First-principles data

MS-PBEl run on Ir7Nb5 (Pmm2), +2.4% (001) biaxial strain finished: density of states N(E) averaged over approximately EF ± 0.4 eV = 0.838 states/eV per atom
r2SCAN+rVV10 run on Ni7Ag (Fm-3m) finished: density of states N(E) averaged over approximately EF ± 0.2 eV = 1.164 states/eV per atom, spin polarization near the Fermi level = -78.51 %, maximum atom-resolved spin moment = 0.820 μB
LDA+U run on CoGdGe3 (I4mm) finished: net magnetic moment μ = 1.4 μ_B/atom
DFT-r2SCAN run on GaAu2AsSe4 (I-4) finished: formation enthalpy = -0.1 eV per atom